Calculated properties

We ran r2SCAN+rVV10 on the etch step (*Si)2(*SiF)SiF + HF(g) → (*Si)2SiF2 + *SiHF (HF breaking the Si-Si dimer bond; biaxially strained by +2%) on Si(100)(2×1) with two F atoms per dimer (one on each Si) (lateral cell size: 1.23 nm²) and found that its ZPE correction to Ea (adsorbed state → TS) is -0.07 eV, its ΔZPE (separated reactants → TS) is -0.01 eV, its zero-point contribution to the adsorption energy of the reactant is 0.06 eV and its ZPE correction to the reaction energy (separated reactants → product) is 0.04 eV. When the reaction O-H* + SiMe3(NMe2) → O-SiMe2(NMe2)* + CH4 (first ligand exchange) on hydroxylated (101) surface of α-cristobalite SiO2, 4.9 OH nm⁻², all single silanols (1.63 nm² simulation cell) is calculated with r2SCAN+rVV10, the zero-point vibrational energy (ZPVE) correction to the barrier height, measured from the adsorbed state is -0.02 eV, the ZPE(TS) − ZPE(separated reactants) is -0.01 eV, the ZPE contribution to the adsorption energy of the precursor state before reaction is 0.01 eV and the ZPE contribution to the overall reaction energy, with reactants and products both at infinite separation is -0.03 eV.